Simulation summary

ordered Mg$_{0.5}$Zn$_{0.5}$Ga$_2$O$_4$ in No. 160, neutral Ga-on-Mg antisite defect (Ga$_\text{Mg}$), simulation box of 56 atoms by r2SCAN → mean outward shift of the defect site's first shell of neighbours -0.061 Å, largest shift of a host atom 0.065 Å
HfWZn4 in F-43m, neutral Zn vacancy, 24-atom cell by r2SCAN → mean outward shift of the defect site's first shell of neighbours -0.117 Å, largest shift of a host atom 0.138 Å
Sc$_2$H$_2$ClBr$_3$ in No. 156, neutral H vacancy defect (Vac$_\text{H}$) (site 2 of 2), simulation box of 32 atoms by HSE06+D3 → mean outward shift of the defect site's first shell of neighbours 0.063 Å, largest shift of a host atom 0.063 Å
FeAl in No. 74, neutral Al vacancy defect (Vac$_\text{Al}$), simulation box of 36 atoms by PBEsol → mean outward shift of the defect site's first shell of neighbours -0.053 Å, largest shift of a host atom 0.164 Å
CsB$_3$H$_3$ in No. 225, neutral H vacancy defect (Vac$_\text{H}$), simulation box of 28 atoms by r2SCAN → mean outward shift of the defect site's first shell of neighbours 0.029 Å, largest shift of a host atom 0.029 Å
ordered Sc$_{0.75}$In$_{0.25}$N in No. 65, neutral In-on-Sc antisite defect (In$_\text{Sc}$) (site 3 of 3), simulation box of 32 atoms by r2SCAN → mean outward shift of the defect site's first shell of neighbours 0.051 Å, largest shift of a host atom 0.082 Å
ThPtAl in P31m, neutral Th vacancy, 54-atom cell by r2SCAN → mean outward shift of the defect site's first shell of neighbours -0.016 Å, largest shift of a host atom 0.119 Å
UV2O6 in P-31m, neutral O vacancy, 27-atom cell by PBEsol → mean outward shift of the defect site's first shell of neighbours 0.156 Å, largest shift of a host atom 0.181 Å
Ca$_3$Mg$_2$Au$_3$ in No. 193, neutral Mg-on-Ca antisite defect (Mg$_\text{Ca}$), simulation box of 32 atoms by r2SCAN → mean outward shift of the defect site's first shell of neighbours -0.106 Å, largest shift of a host atom 0.114 Å
Y$_4$BiAs$_2$Se in No. 10, neutral Se-on-As antisite defect (Se$_\text{As}$) (site 2 of 2), simulation box of 32 atoms by r2SCAN → mean outward shift of the defect site's first shell of neighbours 0.049 Å, largest shift of a host atom 0.051 Å
ordered Ge$_{2.5}$Si$_{2.5}$C in No. 1, neutral C vacancy defect (Vac$_\text{C}$) (next to 1 Ge and 3 Si), simulation box of 24 atoms by r2SCAN (remark: doubtful: a label or description may not fit the structure that was computed) → mean outward shift of the defect site's first shell of neighbours -0.257 Å
Mg14InBi in P4/mmm, neutral Bi-on-Mg antisite (site 3 of 5), 32-atom cell by r2SCAN → mean outward shift of the defect site's first shell of neighbours 0.061 Å, largest shift of a host atom 0.189 Å
MnPdP in No. 157, neutral P vacancy defect (Vac$_\text{P}$) (9-fold site), simulation box of 27 atoms by r2SCAN → mean outward shift of the defect site's first shell of neighbours -0.103 Å, largest shift of a host atom 0.173 Å
La$_5$Si$_3$O in No. 69, neutral La vacancy defect (Vac$_\text{La}$) (14-fold site), simulation box of 36 atoms by r2SCAN → mean outward shift of the defect site's first shell of neighbours -0.029 Å, largest shift of a host atom 0.213 Å
YScHf$_2$P$_4$ in No. 10, neutral Sc vacancy defect (Vac$_\text{Sc}$), simulation box of 32 atoms by r2SCAN → mean outward shift of the defect site's first shell of neighbours 0.025 Å, largest shift of a host atom 0.043 Å
TiMo$_2$Pt in No. 131, neutral Mo vacancy defect (Vac$_\text{Mo}$), simulation box of 32 atoms by r2SCAN → mean outward shift of the defect site's first shell of neighbours -0.043 Å, largest shift of a host atom 0.143 Å